With LDA, we obtain for Ga3AlAs2Sb2 (R3m) (+2% uniaxial strain along [1-100]) a volume of 25.4 Å³ per atom.